- Rb2MnTe2 [Ibam]: r2SCAN+rVV10 d$_{NN}$(Mn–Te) 2.74 angstrom, d$_{NN}$(Rb–Te) 3.67 angstrom
- La$_2$Co$_3$PtAs$_4$ (lanthanum cobalt platinum arsenide) [No. 115]: r²SCAN d$_{NN}$(Co–As) 2.36 angstrom, d$_{NN}$(Pt–As) 2.55 angstrom, d$_{NN}$(La–As) 3.16 angstrom
- HfV$_3$C$_2$As$_2$ [No. 156]: r²SCAN d$_{NN}$(V–C) 2.10 angstrom, d$_{NN}$(Hf–C) 2.24 angstrom, d$_{NN}$(V–As) 2.51 angstrom
- Cs3SmP2S8 [P21/c]: r2SCAN+rVV10 d$_{NN}$(P–S) 2.01 angstrom, d$_{NN}$(Sm–S) 2.84 angstrom, d$_{NN}$(Cs–S) 3.42 angstrom
- Eu$_4$OBr$_6$ [No. 186]: r2SCAN+rVV10 d$_{NN}$(Eu–O) 2.34 angstrom, d$_{NN}$(Eu–Br) 3.06 angstrom
- yttrium orthovanadate [No. 125]: r²SCAN d$_{NN}$(V–O) 1.73 angstrom, d$_{NN}$(Y–O) 2.37 angstrom
- intermetallic KTlSn [No. 12]: r²SCAN nearest-neighbour Sn–Sn distance 2.91 angstrom, d$_{NN}$(Tl–Sn) 3.05 angstrom, d$_{NN}$(K–Tl) 3.59 angstrom
- Mn$_3$Fe$_2$Ti(PO$_4$)$_6$ [No. 1]: r2SCAN+U d$_{NN}$(P–O) 1.49 angstrom, d$_{NN}$(Mn–O) 1.86 angstrom, d$_{NN}$(Ti–O) 1.86 angstrom, d$_{NN}$(Fe–O) 2.02 angstrom
- intermetallic Ba$_2$Sr$_2$Ca$_5$ [No. 12]: r²SCAN nearest-neighbour Ca–Ca distance 3.82 angstrom, d$_{NN}$(Ba–Ca) 3.87 angstrom, nearest-neighbour Sr–Sr distance 3.98 angstrom
- La2O2(O2) [Amm2]: r²SCAN nearest-neighbour O–O distance 1.49 angstrom, d$_{NN}$(La–O) 2.37 angstrom
- Fr$_3$Mg$_2$F$_7$ (francium magnesium fluoride) [No. 139]: r²SCAN d$_{NN}$(Mg–F) 1.96 angstrom, d$_{NN}$(Fr–F) 3.00 angstrom
- C$_{17}$H$_{15}$NO$_5$ [No. 2]: r2SCAN+rVV10 d$_{NN}$(C–H) 1.08 angstrom, d$_{NN}$(C–O) 1.21 angstrom, d$_{NN}$(O–N) 1.23 angstrom, nearest-neighbour C–C distance 1.37 angstrom
- Cs2NaBiBr6 [P21/c]: r2SCAN+rVV10 d$_{NN}$(Bi–Br) 2.85 angstrom, d$_{NN}$(Na–Br) 2.87 angstrom, d$_{NN}$(Cs–Br) 3.65 angstrom
- PtIr$_5$S$_8$ (platinum iridium sulfide) [No. 216]: r²SCAN d$_{NN}$(Ir–S) 2.28 angstrom, d$_{NN}$(Pt–S) 2.32 angstrom
- C$_{26}$H$_{20}$N$_6$O$_{12}$ [No. 2]: r2SCAN+rVV10 d$_{NN}$(C–H) 1.08 angstrom, d$_{NN}$(H–N) 1.08 angstrom, d$_{NN}$(O–N) 1.22 angstrom, d$_{NN}$(C–O) 1.24 angstrom, nearest-neighbour C–C distance 1.38 angstrom
- Pd8Ga2Al [C2/m]: r²SCAN d$_{NN}$(Pd–Ga) 2.46 angstrom, d$_{NN}$(Pd–Al) 2.51 angstrom